bare (111)-oriented rhodium surface, Cl atom (in Cl3MoO; bonded to Mo, and to 2 Rh of the surface) of the adsorbed product of the step MoOCl4 → MoOCl3* + Cl*, surface coverage 1.01 nm⁻² by RPBE ΔSCF on r²SCAN+rVV10 geometries (remark: not checked against measurements; the product may have lower forms) → core-level Cl 2p3/2 binding-energy shift (relative to Cl bonded to Mo in gaseous MoOCl4, after adding the adsorbate-free surface's work function) -2.09 eV